(100)-cut slab of B1-AlN (Fm-3m) with 8 cationic layers and vacuum on both sides, bare; r²SCAN+rVV10 (remark: not checked against measurements); mean cation–N bond length for 5-coordinate N at the surface: 2.02 Å; average Bader charge on surface N atoms bonded to 5 cations: -2.43 e